Calculated properties

B1 chromium nitride
functional: r²SCAN
elastic shear modulus: 193 GPa
modulus of elasticity: 467 GPa
observed: Young's modulus 400 GPa (B1-NaCl)

Ba3SrMg2Ir2O12 [No. 224]
functional: r²SCAN
net moment per magnetic atom from an unconstrained noncollinear calculation: 0.00 μB

TaVGe2 [No. 65]
functional: r²SCAN
volumetric mass density: 10.25 g/cm³
energy above the convex hull of competing phases: 91 meV per atom
cohesive energy: 5.36 eV/atom
electronic DOS g(EF): 0.44 per eV per atom

Ba4Sr2Sn3Tc3O18 [No. 123]
functional: HSE06
magnetization M: 0.00 Bohr magnetons per atom

Mg2AsN3 [Cmc21]
functional: AFQMC on cohesion (against r²SCAN)
auxiliary-field quantum Monte Carlo correction to the cohesive energy: 0.04 eV/atom

Ca3ScAlSb4 [No. 1]
functional: r²SCAN
formation energy from the elements: -0.99 eV/atom

Fe9F29 [No. 176]
functional: r²SCAN+U
formation energy from the elements: -2.46 eV/atom

CoAl3O4F4 [No. 25]
functional: r²SCAN+U+rVV10
elastic shear modulus: 68 GPa
modulus of elasticity: 160 GPa

Ca5La2Mn8O24 [Pm]
functional: r²SCAN+U
maximum local moment m_max: 2.50 μB
volume magnetization μ0M: 0.00 T
energy gain of the FM state over the most stable alternative spin configuration: -27.7 meV per magnetic atom

Sc5Pt2Bi [I4/mcm]
functional: r²SCAN
volume: 21.6 Å^3/atom

LiAlMo4O8 [No. 216]
functional: r²SCAN+U
magnetization M: 0.00 Bohr magnetons per atom

Ti2Mo3Al5 [No. 12]
functional: r²SCAN
volume: 15.3 Å^3/atom